Simulation summary

hexagonal NbS$_{2}$ (P6$_{3}$/mmc), point defect N$_{i}$[0], 24-atom cell by PBE+D3(BJ) (remark: doubtful) -> mean density of states in a window of roughly ±0.4 eV centred on E$_{F}$ 0.465 states/eV per atom
Ge-I, point defect V$_{Ge}$[0], 54-atom cell by PW91 (remark: doubtful) -> mean density of states in a window of roughly ±0.4 eV centred on E$_{F}$ 0.140 states/eV per atom
WMo2SnTe8 (Pm), Sb substituting for Te (site 8 of 8), 1 in 16 by vdW-DF-C09 -> mean density of states in a window of roughly ±0.4 eV centred on E$_{F}$ 0.488 states/eV per atom
tetragonal HfTiV$_{4}$H$_{8}$ (I$\bar{4}$) by LDA -> mean density of states in a window of roughly ±0.4 eV centred on E$_{F}$ 0.523 states/eV per atom
trigonal MoSi$_{2}$C$_{3}$ (P3m1) by GGA-PBEsol -> mean density of states in a window of roughly ±0.4 eV centred on E$_{F}$ 0.265 states/eV per atom
A15 Nb$_{3}$Ge by r2SCAN+rVV10 (remark: doubtful) -> mean density of states in a window of roughly ±0.4 eV centred on E$_{F}$ 0.991 states/eV per atom
orthorhombic Ti$_{3}$TaSi$_{8}$ (C222), point defect Hf$_{Ti}$ (site 2 of 2), 1 in 6 by r²SCAN -> mean density of states in a window of roughly ±0.4 eV centred on E$_{F}$ 0.257 states/eV per atom
MoVS2Se2 (P-6m2) by LDA -> mean density of states in a window of roughly ±0.4 eV centred on E$_{F}$ 0.469 states/eV per atom, spin polarisation in the vicinity of the Fermi level -4.16 %, maximum site-projected spin moment 0.140 Bohr magnetons
orthorhombic Pd$_{3}$Ni$_{4}$Ge$_{4}$Si (Fmm2) by GGA-PBEsol -> mean density of states in a window of roughly ±0.4 eV centred on E$_{F}$ 0.418 states/eV per atom
Si4C3Ge (P-4m2), neutral Si-on-Ge antisite, 32-atom cell by r²SCAN -> mean density of states in a window of roughly ±0.4 eV centred on E$_{F}$ 0.138 states/eV per atom
hexagonal TaMoS$_{2}$Te$_{2}$ (P$\bar{6}$m2), point defect V$_{S}$[0], 24-atom cell by GGA-PBE (remark: doubtful) -> mean density of states in a window of roughly ±0.4 eV centred on E$_{F}$ 0.346 states/eV per atom
orthorhombic ordered Zr$_{0.25}$Ti$_{0.75}$N (Cmmm), point defect Mo$_{Zr}$, 1 in 4 by r²SCAN -> mean density of states in a window of roughly ±0.4 eV centred on E$_{F}$ 0.399 states/eV per atom